Computed values

oxidative reaction between the HO2⁻ ion and the Si–H bond of SiH(SiH3)(OH)–H (a molecular model of silicon) in aqueous medium, with 3 extra water molecules treated explicitly, 1 mol L⁻¹ etchant, oxidation via a multistep mechanism; DLPNO-CCSD(T)/CBS//B3LYP-D4 plus ωB97M-V/SMD solvation (remark: this method missed its lab check; the change with temperature is unreliable); log10 of the Eyring rate per bond in s⁻¹ (80 °C, 1 mol/L of etchant) 5.5